Simulation summary

Formula & Space group & Case & Functional & Specific surface energy [J/m2] \\
\hline
Pt₂GeSi & Pmc2₁, no. 26 & (010) slab, film thickness 12.1 Å & PET-MAD-S 1.6 (machine-learned potential) & 1.77 \\